Calculations on an O atom (bonded to 1 Ga and 2 Zn; 3.27 Å from the defect) at an O vacancy (charge +2; the missing O was bonded to 2 Ga and 2 Zn; nearest metals Ga at 2.1 Å, Zn at 2.4 Å, Zn at 2.8 Å, Ga at 3.0 Å and Zn at 3.4 Å) in a-GaZnO (Ga:Zn = 1:2) with r2SCAN (remark: such values missed their lab check; a learned potential made the glass; includes a lasting rearrangement of the glass) yield a quadrupole coupling C_Q of ¹⁷O of 5.28 MHz and a field-gradient asymmetry η of 0.76.

With RPBE ΔSCF on r2SCAN+rVV10 geometries, we obtain for an S atom (bonded to H and C, and to Cu of the surface) of intact adsorbed MeSH on pristine copper (111) substrate (1.14 nm⁻² coverage) (remark: not checked against measurements) a core-level S 2p3/2 binding-energy shift (relative to S bonded to H and C in gaseous MeSH, after adding the adsorbate-free surface's work function) of -1.08 eV.

With rev-vdW-DF2, we obtain for MoI2 (Cmce) a highest phonon frequency, without LO-TO splitting of 291 cm-1, a zero-point energy of 0.025 eV/atom and a vibrational entropy at 298 K per mole of formula units of 124.3 J/(mol K).

With r2SCAN, we obtain for Zr dissolved in CuAl2 (I4/mcm) (chemical potentials bounded by the elemental phases or spontaneous vacancy formation, competing compounds not considered) (remark: this method missed its lab check; this route is in doubt) an equilibrium activation energy of diffusion by Al vacancies, from its most stable site (Cu-rich) of 1.82 eV and an equilibrium activation energy of diffusion by Al vacancies, from its most stable site (Al-rich) of 2.06 eV.

With transition-state theory on rev-vdW-DF2//r2SCAN+rVV10, we obtain for the reaction Ru(PhEt)(Et-chd) → Ru(PhEt)* + Et-chd* (Ru(PhEt)(Et-chd) = (1-ethyl-1,4-cyclohexadiene)(ethylbenzene)ruthenium) at a full inhibitor layer of trimethoxy(propyl)silane (bound by Si(nPr)(OMe)3 → SiC5H13O2* + CH3O*; 1.7 per nm²) on clean TiN(100) (at a gas pressure of 10 Pa, in a 1.78 nm² simulation cell) (remark: not checked against measurements; from a constrained structure, not a true saddle; its electronic state is in doubt; with estimated vibrations) a log10 of the rate constant of the reaction from the adsorbed state in s⁻¹ (250 °C) of -30.5.

With PBEsol, we obtain for La7Ni3 (P63mc) (r2SCAN structure) a product ρλ of resistivity and mean free path (constant mean free path, along a) of 35.0 ×10⁻¹⁶ Ω m², a product ρλ of resistivity and mean free path (constant mean free path, along c) of 22.7 ×10⁻¹⁶ Ω m² and a product ρλ of resistivity and mean free path (constant mean free path, from the conductivity's mean over directions) of 29.7 ×10⁻¹⁶ Ω m².

Calculations on vacancy-compensated B-doped Pca2₁ Hf0.5Zr0.5O2, B on 12.5% of cation sites and vacancies on 3.12% of O sites (cell and ions relaxed to zero stress, single Hf14Zr14B4O62 SQS cell) with r2SCAN+rVV10 yield an effective coordination number of O of 2.8 and a mean bond length of O of 1.979 Å.

With transition-state theory on optB88-vdW//r2SCAN+rVV10, we obtain for tetrakis(ethylmethylamido)hafnium adsorbed on amorphous Al2O3 film surface with an areal OH density of 7.2/nm² (supercell area of 2.22 nm²) (remark: not checked against measurements; includes a surface proton's move; one patch of a glass that a learned potential made; the slab has a lower form) a Arrhenius activation energy of molecular desorption (250 °C) of 1.61 eV, a log10 of the rate constant of molecular desorption in s⁻¹ (150 °C) of 3.2, a log10 of the rate constant of molecular desorption in s⁻¹ (250 °C) of 6.9, a log10 of the rate constant of molecular desorption in s⁻¹ (350 °C) of 9.3 and a log10 of the rate constant of molecular desorption in s⁻¹ (450 °C) of 11.1.

With HSE06 ΔSCF on r2SCAN+rVV10 geometries, we obtain for an O atom (in Cl2MoO2; bonded to Mo) of reacted MoO2Cl2 (inserted into a surface Si-Si bond) on Si(100)-(2×1) with every dimer capped by one OH and one H, the OH groups aligned on one side of the row (0.85 nm⁻² coverage) (remark: not checked against measurements; other products may be lower; less sure, as electrons probably drifted into a level that the hole pulls down) a core-level O 1s binding-energy shift (relative to O bonded to Mo in gaseous MoO2Cl2) of -2.84 eV.

With scalar-relativistic Hartree-Fock, we obtain for an isolated neutral He–Co atom pair (most stable electronic state found, E = 0 for the dissociated atoms) (remark: not checked against measurements) an interaction energy (0.25 Å apart) of 761.6 eV, an interaction energy (0.3 Å apart) of 493.6 eV, an interaction energy (0.35 Å apart) of 331.5 eV, an interaction energy (0.4 Å apart) of 230.2 eV, an interaction energy (0.45 Å apart) of 165.1 eV and an interaction energy (0.5 Å apart) of 121.8 eV.

With transition-state theory on ωB97M-V//r2SCAN+rVV10 with a CCSD(T) cluster correction, we obtain for the etch step (*O)2SiF2 + HF(g) + HF(g) → (*O)SiF3 + *OH + HF(g) (HF breaking the Si-O back bond, with a second HF as the proton's relay; once the site has reacted with 1 HF) on OH-terminated a-SiO2, 4.1 OH/nm² (Si site with initial d(Si–F) = 1.57, 1.57 Å and d(Si–O) = 1.61, 1.61 Å, 1.45 nm² supercell) (remark: r2SCAN+rVV10 missed its lab check on barriers; one patch of a glass that a learned potential made; one site of one small amorphous model; the surface is metastable, as it has a lower form) a log10 of the rate constant of crossing the barrier in s⁻¹ (from the adsorbed state, 25 °C) of -12.3, a log10 of the rate constant of crossing the barrier in s⁻¹ (from the adsorbed state, 250 °C) of -2.1 and a log10 of the rate constant of crossing the barrier in s⁻¹ (from the adsorbed state, 600 °C) of 3.3.

With transition-state theory on PBE0-D3(BJ) with Lindemann falloff, we obtain for the gas-phase reaction cyclo[C(CH2CH3)(SiH3)CHCHCHCH] → cyclo[CH(CH2CH3)CHCHCHCH] + SiH2 (remark: the same calculation in ωB97M-V missed its lab check on main-group rates) a log10 of the rate constant in s⁻¹ (300 °C, in 100 Pa of N2) of -10.5.

With r2SCAN, we obtain for a freestanding 1.15-nm-thick (111)-oriented thin film of Al (Fm-3m) ([1-21] transport, 5 ML slab, 300 K) (remark: not checked against measurements) a ballistic conductance per width of 21.3 G₀/nm, a ballistic conductance per cross-sectional area of 1.43 ×10¹⁵ S/m², a ratio to the bulk's ballistic conductance per area of 1.01 and a ratio to the bulk's conductivity (at the same constant relaxation time) of 0.844.

With r2SCAN+rVV10, we obtain for wurtzite-structure AlN alloyed with B at 16.7% cation-site occupancy, B atoms filling entire columns along c (unstrained single-domain Al40B8N48 supercell) (remark: this method missed its lab check) a piezoelectric constant d33 of 4.8 pm/V, a piezoelectric constant d31 of -1.9 pm/V, a piezoelectric constant d15 of -1.3 pm/V and a piezoelectric constant d33,f of a clamped film (along c) of 3.66 pm/V.

Calculations on C40 NbSi2 (P6422) with rev-vdW-DF2 yield a shortest Nb-Nb distance of 3.261 Å, a shortest Nb-Si distance of 2.620 Å and a shortest Si-Si distance of 2.572 Å.

Calculations on a pair made of Zn on the Ga site and a W-on-In substitution in InGaZnO4 (P2/m) (Ga and Zn ordered in rows, charge +2, on the In site with 6 O at 2.15 to 2.21 Å, atom: W with 6 O at 1.84 to 2.07 Å, part of the defect) with PBEsol ΔSCF on r2SCAN geometries (remark: such values missed their lab check, which had only other elements; less sure, as charge may have moved towards the hole) yield a core-level W 4f binding-energy shift (relative to W on Ga's site at charge +3) of -0.74 eV.